DFT results

Within hybrid DFT (HSE06), the S_{N}-v_{N} complex in wurtzite gallium nitride (charge +1, spin 1/2, about C1 symmetry, nucleus: Ga with 3 N at 1.95 to 1.96 Å and 1 Ga at 2.62 Å, 3.27 Å from the atom with the most spin) (remark: the isotropic part lacks core polarization) is found to have an isotropic ⁶⁹Ga hyperfine coupling a of 397 MHz and an axial ⁶⁹Ga hyperfine coupling b (A∥ = a + 2b) of 27.8 MHz.